Simulation summary

According to r2SCAN+rVV10 with HSE06 band edges, an I-42d ZnSnAs2(101)/P-3m1 MgBr2(0001) junction has a valence band offset (ZnSnAs2 relative to MgBr2) of 2.98 eV and a conduction band offset (ZnSnAs2 relative to MgBr2) of -1.84 eV.
At the r2SCAN meta-GGA level, a Sc3Bi/amorphous Al2O3 stack (remark: a learned potential made the glass; this method failed a lab check: effective work function on HfO₂) shows an effective workfunction Φ_eff of 3.28 eV.
According to r2SCAN with HSE06 band edges, a NiSc/amorphous HfSiO4 stack (remark: a learned potential made the glass; doubtful) has a p-type SBH of 5.03 eV.
At the r2SCAN meta-GGA level, Co3Al on amorphous Al2O3 (remark: a learned potential made the glass; this method failed a lab check: effective work function on HfO₂) shows an effective workfunction Φ_eff of 4.02 eV.
According to r2SCAN with HSE06 band edges, ZrSi2 on BAs(001) (remark: this method failed a lab check: a barrier's change between two contacts on one III–V crystal; this method failed a lab check: a barrier's change between two nitrides or other such compounds on Si or Ge) has an n-type SBH of 1.30 eV and a p-type SBH of 0.457 eV.
According to r2SCAN meta-GGA, Mn-doped Al at 700 K has a ΔG_seg (bulk → GB) of -0.090 eV, a ΔE_seg (deepest site) of -0.162 eV and a misfit volume ΔV of -4.15 Å³.
According to r2SCAN+rVV10, P42/ncm AuBr(001) on P4mm BaTiO3(100) has a work per unit area to separate the interface into two free surfaces of 0.444 J/m², a shortest distance across the interface of 2.85 Å and an interfacial dipole of 1.44 eV.
According to r2SCAN+rVV10 with HSE06 band edges, a P-3m1 MgBr2(0001)/F-43m InSb(110) junction has a valence band offset (MgBr2 relative to InSb) of -3.37 eV and a conduction band offset (MgBr2 relative to InSb) of 2.00 eV.